First-principles data

r²SCAN predicts that orthorhombic CaHgTi2O6 in Pmc2_1, no. 26 has a heat of formation of -2.78 eV atom⁻¹.
r2SCAN+rVV10 predicts that cubic ordered BeTe0.25Se0.75 in P-43m, no. 215 (temperature: 300, grain: 20) has a κ_L along c at 300 K (r2SCAN-BTE) of 49.63 W/mK.
r²SCAN predicts that LiCuH2 in R-3m has a cell volume per atom of 8.8 A^3/atom.
r²SCAN predicts that the (21-31) face of rhombohedral AlRe3O12 in R3, no. 146 (remark: may be polar) has a surface energy per unit area of 0.38 J m⁻².
r²SCAN gives the (111) surface of Nb12RhGe3 in Fm-3 a surface energy per unit area of 2.24 J m⁻².
r2SCAN+D4 predicts that hexagonal PtGa2V2Te7 in P6_3/mmc, no. 194 has a shear modulus G of 20 GPa and a Young's modulus (Y) of 50 GPa.
GGA-PBEsol predicts that Ti3Ta3N7 in R3 (wavelength: 633, thickness: 10) has a smallest principal plasma frequency ħω_p of 2.69 eV, a plasma frequency anisotropy ω_p,mid/ω_p,max along the principal axes of 0.83, a reflectivity R(λ = 633 nm) of 71 %, a Q_LSP (−ε′/ε″) at 633 nm of 1.22, a CIE L* of 80 and a CIE a* of 3.
r²SCAN predicts that monoclinic YZr2TaO8 in P2/c, no. 13 has a net magnetic moment μ of 0.00 μB per atom.
Boltzmann equation in PET-MAD, on a structure that the potential relaxed and DFT didn't predicts that GaAlO3 in C2/m (temperature: 300) has a direction-averaged lattice thermal conductivity at 300 K from the phonon BTE with a machine-learning interatomic potential of 25.05 W/mK, a lattice contribution to the thermal conductivity at 300 K, maximum over all directions (Boltzmann transport, machine-learnt potential) of 33.83 W/mK, a lattice contribution to the thermal conductivity at 300 K, minimized over direction (Boltzmann equation, ML interatomic potential) of 18.25 W/mK, a ratio of κ_L along the most conductive direction to that along the least conductive at 300 K (Boltzmann transport, ML interatomic potential) of 1.85, a Tr(κ_L)/3 of the isotope-pure crystal at 300 K from the phonon Boltzmann equation with an ML interatomic potential of 25.41 W/mK and a mean relative phonon linewidth at 300 K (BTE, machine-learning potential) of 0.95 %.
r2SCAN+rVV10 gives orthorhombic PdTa2O6 in Immm, no. 71 a net magnetic moment μ of 0.00 μB per atom.
r2SCAN+rVV10 gives trigonal CsNaSn2Sb2 in P3m1, no. 156 a heat of formation of -0.38 eV atom⁻¹.
r²SCAN predicts that cubic ordered Cd0.25Zn0.75Te in P-43m, no. 215 has a net magnetic moment μ of 0.00 μB per atom.
Boltzmann equation in r2SCAN+U gives tetragonal MnSnGeO6 in P4_2nm, no. 102 a κ_C/(κ_P + κ_C) at T = 300 K (r2SCAN+U phonon BTE) of 1.67 % and a mean relative phonon linewidth at 300 K (BTE, r2SCAN+U) of 0.88 %.
r2SCAN+rVV10 predicts that Cs3In2As3 in C2/m has a cell volume per atom of 37.2 A^3/atom.
r2SCAN+D3 gives hexagonal Mo4BS8Br3 in P-6, no. 174 a heat of formation of -0.86 eV atom⁻¹.
HSE gives tetragonal MnAlSi in I4mm, no. 107 (remark: or more) a HSE06-calculated hole mass m_h along the highest-mass direction of 50 m₀.
r2SCAN+rVV10 predicts that orthorhombic ThAsTe2 in Cmcm, no. 63 has a shear modulus G of 29 GPa and a Young's modulus (Y) of 74 GPa.
r2SCAN+U gives the (10-1) face of monoclinic TiNb4V3O10 in C2/c, no. 15 a surface energy per unit area of 1.84 J m⁻².
G₀W₀@r2SCAN gives orthorhombic HfW3 in Immm, no. 71 an excited-electron lifetime at 2 eV from one-shot GW of 13.5 fs, an electron inelastic mean free path λ at 2 eV in the G0W0 approximation of 7.6 nm, an electron inelastic mean free path λ at 5 eV in the G0W0 approximation of 1.1 nm, a G0W0 hole lifetime at 2 eV of 6.0 fs and a G0W0 hole inelastic mean free path at 2 eV of 1.9 nm.
r²SCAN gives rhombohedral Sr7LaTa6V2O24 in R32, no. 155 a maximum on-site magnetic moment of 1.83 Bohr magnetons, a saturation magnetic polarisation J_s of 0.07 T, a Fermi-level spin polarization magnitude of 100 % and an E(lowest non-FM order) − E(FM) of 25 meV per magnetic atom.
r2SCAN+rVV10 gives tetragonal Sn4S5 in I4/m, no. 87 a smallest principal plasma frequency ħω_p of 3.38 eV, a plasma frequency anisotropy ω_p,mid/ω_p,max along the principal axes of 0.77, a total solar absorptance of a smooth, flat surface of 56 %, a light transmittance τ_v of a layer of thickness 200 nm under daylight illumination of 1 %, a Q_LSP (−ε′/ε″) at 555 nm of 0.00 and a reflectivity R(λ = 555 nm) of 40 %.
r2SCAN+rVV10 gives tetragonal Rb8In27Sb19 in P-4, no. 81 a calculated energy gap of 0.26 eV.
r²SCAN predicts that the (001) face of monoclinic Li14Mg4Cd2ZnSi7Te28 in Cm, no. 8 (remark: may be polar) has a surface energy per unit area of 0.24 J m⁻².
r2SCAN0 gives hexagonal LaAsO4 in P6_222, no. 180 (remark: without LO-TO splitting) a maximum zone-center phonon frequency (no LO-TO splitting) of 930 cm^-1.
r2SCAN, from the optical spectrum predicts that Ca6Ta7N14 in P63/m has a ħω_p (Drude) of 1.75 eV.
r2SCAN+U gives rhombohedral NiCr2GeO6 in R3, no. 146 a shear modulus G of 119 GPa and a Young's modulus (Y) of 305 GPa.
r²SCAN predicts that Cs2SrGeO4 in P21/m has a heat of formation of -2.21 eV atom⁻¹.
phonons alone in PBEsol, with the spins held in order, at 300 K predicts that rhombohedral Fe5Co2 in R-3m, no. 166 has a phonon-limited electron mean free path at 300 K of 45.8 nm and a phonon-limited electrical resistivity at 300 K of 3.19 μΩ-cm.
r²SCAN predicts that monoclinic Na4Tl4Al6Si6O24BrF in P2, no. 3 has a density ρ of 3.88 g/cm³, a signed distance to the hull of all other phases (positive above) of 17 meV per atom and an E_coh of 5.64 eV atom⁻¹.
r²SCAN gives the (110) face of cubic Ru2AlSi in Fm-3m, no. 225 a work function of 4.76 eV.
Boltzmann equation in the hybrid HSE06 gives Pt2Ga2O7 in C2/m (temperature: 300) an orientationally averaged κ_ph at T = 300 K from the BTE with HSE06 force constants of 17.53 W/mK, a lowest principal lattice thermal conductivity κ_lat at T = 300 K with the HSE06 hybrid functional of 6.32 W/mK, a HSE06 anisotropy ratio (max/min) of the lattice thermal conductivity at 300 K of 5.9, a mean relative phonon linewidth at 300 K (HSE06) of 1.0 % and a relative coherence contribution to the lattice thermal conductivity at 300 K (BTE, HSE06) of 1.40 %.
r2SCAN+rVV10 predicts that monoclinic Ga15P5Se11 in Cm, no. 8 has a heat of formation of -0.60 eV atom⁻¹.